When the F-transfer step from adsorbed PF3 to the Rh(111) surface, PF3* → PF2* + F* is calculated with RPBE//rev-vdW-DF2, the ETS − EIS, with the adsorbed reactant as initial state is 1.19 eV and the transition-state energy referenced to the vapor-phase reactant is -0.01 eV.
When the H-transfer step from adsorbed CH3CHCH2 to the Ru(0001) surface, CH3CHCH2* → CH2CHCH2* + H* is calculated with rev-vdW-DF2 (remark: this method missed its lab check), the ETS − EIS, with the adsorbed reactant as initial state is 0.36 eV and the transition-state energy referenced to the vapor-phase reactant is -1.10 eV.
We ran rev-vdW-DF2 on the H-transfer step from adsorbed CH3C(CH)O to the Mo(110) surface, CH3C(CH)O* → CH3C(C)O* + H* (remark: this method missed its lab check) and found that its ETS − EIS, with the adsorbed reactant as initial state is 0.70 eV.
When the H-transfer step from adsorbed CH2CH(O)CHC to the Ir(111) surface, CH2CH(O)CHC* → CHCH(O)CHC* + H* is calculated with rev-vdW-DF2 (remark: this method missed its lab check), the ETS − EIS, with the adsorbed reactant as initial state is 0.75 eV.